First-principles data

| Crystal | Case | Functional | Remark | Result |
|---|---|---|---|---|
| reaction CoCp(CO)2* → CoCp(CO)* + CO* on Co/Si-terminated CoSi(100) precovered with 14.1 Si per nm² | 1.56 nm² cell | r2SCAN+rVV10//rev-vdW-DF2 | the same calculation in rev-vdW-DF2 missed its lab check on clean surfaces' barriers; the surface itself rearranges; only an estimate, as no saddle converged; the slab's lower magnetic state isn't used | E_TS − E_IS, with the adsorbed reactant as initial state 0.19 eV; transition-state energy relative to the gas-phase reactant -1.19 eV; ΔE_TS relative to the clean surface (gas-phase reference for both) 0.98 eV |
| bare Ir(111) | band of the skeletal bend at C bonded to Co, Ir and O (mixed with the Ir-C stretch of C bonded to Co, Ir and O; skeletal bend at Co bonded to six C and three Ir; the highest in wavenumber of 3 such; one mode per cell) at the reacting site after the step CoCp(CO)2 → Co(C5H5)(CO)* + CO*, 1.0 nm² cell | r2SCAN+rVV10 | not checked against measurements; the product may have lower forms | absolute IR intensity A per cell (E-field perpendicular to the surface) 9.5 km/mol |